Calculated properties

Calculations on N at a vacancy of Ru near Ru on Al's site in Ru2Al3 (space group #139) (replacing one 2a Al atom) with DFT-r2SCAN (remark: not checked against measurements) yield a formation energy relative to that of off-center N on Al's site, at the 2a Al site of -0.29 eV.